First-principles data

When Ta<sub>2</sub>NbCo<sub>3</sub>Ge<sub>2</sub>Si in #38 is calculated with PBEsol, the formation energy from the elements is -0.5 eV/atom.
We ran PET-MAD-S 1.6+D3(BJ) (machine-learned potential) on an isolated sheet of In<sub>3</sub>AlGa<sub>2</sub>S<sub>3</sub>Se<sub>3</sub> in #8 (layer number N = 1) and found that its formation energy from the elements is -0.7 eV/atom.
When Cu<sub>3</sub>AgIn<sub>4</sub>S<sub>8</sub> in #5 is calculated with PBEsol, the formation energy from the elements is -0.5 eV/atom.
We ran PET-OMat-S+D3(BJ) (machine-learned potential) on SnSi<sub>5</sub>N<sub>8</sub> in #6 and found that its formation energy from the elements is -0.9 eV/atom.
We ran PET-OMat-S (machine-learned potential) on LuZrSb in #139 and found that its formation energy from the elements is -0.7 eV/atom.
When Co2NiSi6 in I4/mmm is calculated with PBE (remark: doubtful: it includes the strain energy of another functional's geometry), the formation energy from the elements is -0.4 eV/atom.
When CsMgCl<sub>3</sub> in #194 is calculated with rSCAN (remark: doubtful: it includes the strain energy of another functional's geometry), the formation energy from the elements is -2.2 eV/atom.
We ran PBEsol on ScAlN2 in Pna21 and found that its formation energy from the elements is -1.6 eV/atom.